Simulation summary

When a vacancy of Ga next to a vacancy of N in wurtzite GaN (P63mc) (charge +2, spin 1, about Cs symmetry, nucleus: Ga with 4 N at 1.89 to 1.98 Å, 3.29 Å from the atom with the most spin, mean of 2 alike) is calculated with DD-PBE0 on HSE06 geometries (remark: the isotropic part lacks core polarization), the ⁶⁹Ga isotropic hyperfine coupling is -12.3 MHz and the ⁶⁹Ga anisotropic hyperfine parameter b (A∥ = a + 2b) is 0.41 MHz.